Q: What does DFT (r2SCAN) give for TaNbSi$_{2}$C$_{4}$ (P3m1) (P3m1 order with 30% unlike pairs) (remark: doubtful: it includes the strain energy of another functional's geometry)?
A: The total energy with respect to the P3m1 configuration with 40% unlike-atom pairs is -47.91 meV atom⁻¹.

Task: estimate the LDA+U result for Mg$_{2}$CdZnO$_{4}$ (P3m1) (P3m1 order with 30% unlike pairs) (remark: doubtful: it includes the strain energy of another functional's geometry).
Answer: total energy with respect to the P3m1 configuration with 40% unlike-atom pairs 0.686 meV atom⁻¹

Q: What does optB86b-vdW give for TaNb$_{2}$WC$_{2}$ (P3m1) (P3m1 order with 30% unlike pairs) (remark: doubtful: it includes the strain energy of another functional's geometry)?
A: The total energy with respect to the P3m1 configuration with 40% unlike-atom pairs is 1.218 meV atom⁻¹.

Task: estimate the DFT-PBEsol result for Hg4S2SeTe (P3m1) (P3m1 order with 20% unlike pairs).
Answer: total energy with respect to the P3m1 configuration with 40% unlike-atom pairs -0.604 meV atom⁻¹